Computed values

LaSiBO5 stillwellite [P3_1] was studied in r²SCANh, of the electrons alone, at long wavelengths, where its birefringence equals 0.015 and its refractive index equals 1.779.